Simulation summary

compound, system, method, remark, C_Q (e²qQ/h) of ¹⁷O [MHz]
melt-quenched amorphous InGaZnO4 (quench rate 270 K/ps), "O atom (bonded to 2 Ga and 1 Zn; 3.57 Å from the defect) at an O vacancy (charge 0; the missing O was bonded to 1 Ga and 2 Zn; nearest metals Ga at 1.5 Å, Zn at 1.7 Å, Zn at 1.9 Å, Ga at 2.7 Å and Ga at 2.7 Å)", HSE06 on r2SCAN geometries, such values missed their lab check; a learned potential made the glass; includes a lasting rearrangement of the glass, 5.91